In2Al4As5Sb [P3m1], at a pressure of 2 GPa by hybrid DFT (HSE06) => lattice parameter a 4.130 Å, lattice constant c 20.27 Å, theoretical density 4.624 g/cm3, ⟨dNN⟩ 2.483 Å, shortest Al–neighbor distance in the first coordination shell 2.425 Å, longest Al–neighbour distance in the first coordination sphere 2.582 Å
La2BiAsO4Te2 [Amm2] by DFT (r2SCAN) => lowest q = 0 optical phonon frequency ν_opt (minus sign if imaginary) -102.7 cm^-1